Computed values

When KCdSbBr₆ (P312, no. 149) is calculated with DFT (LDA), the volume is 32.7 Å³/atom.
We ran vdW-DF2 on GaAl3N2P2 (P3m1) and found that its volume is 16.4 Å³/atom.